Computed values

| Compound | Space group | System | Functional | Peak n-type ZT at 300 K with the calculated lattice thermal conductivity |
|---|---|---|---|---|
| rhombohedral MgSb₂Te₄ | R3̄m | temperature: 300 | derived from AMSET without the carriers' screening of phonons (r²SCAN's bands fitted to HSE06's, with spin-orbit coupling), and from the phonons' Boltzmann equation (r²SCAN+rVV10) | 0.42 |
| tetragonal GaCd₂AgTe₄ | I4̄2m | temperature: 300 | derived from AMSET without the carriers' screening of phonons (r²SCAN's bands fitted to HSE06's, with spin-orbit coupling), and from the phonons' Boltzmann equation (r²SCAN+rVV10) | 0.06 |
| cubic GaCsGe₂₈P₄ | F4̄3m | temperature: 300 | derived from AMSET without the carriers' screening of phonons (r²SCAN's bands fitted to HSE06's, with spin-orbit coupling), and from the phonons' Boltzmann equation (r²SCAN) | 0.18 |
| rhombohedral MgAs₂Te₂Se₂ | R3̄m | temperature: 300, bands: hse06, carriers: electrons, doping: 19 | derived from AMSET without the carriers' screening of phonons (r²SCAN's bands fitted to HSE06's, with spin-orbit coupling), and from the phonons' Boltzmann equation (r²SCAN+rVV10) | 0.42 |
| CuZnAuSiTe4 | I-4 | temperature: 300 | derived from AMSET without the carriers' screening of phonons (r²SCAN's bands fitted to HSE06's, with spin-orbit coupling), and from the phonons' Boltzmann equation (r²SCAN+rVV10) | 0.36 |
| rhombohedral Co₄Ge₃Sb₆Te₃ | R3̄ | temperature: 300 | derived from AMSET without the carriers' screening of phonons (r²SCAN's bands fitted to HSE06's, with spin-orbit coupling), and from the phonons' Boltzmann equation (r²SCAN) | 0.31 |
| AgCd2InS4 | Cm | - | derived from AMSET without the carriers' screening of phonons (r²SCAN's bands fitted to HSE06's, with spin-orbit coupling), and from the phonons' Boltzmann equation (r²SCAN+rVV10) | 0.06 |
| rhombohedral TiCu₄TeSe₃ | R3m | temperature: 300, bands: hse06, carriers: electrons, doping: 19 | derived from AMSET without the carriers' screening of phonons (r²SCAN's bands fitted to HSE06's, with spin-orbit coupling), and from the phonons' Boltzmann equation (r²SCAN) | 0.31 |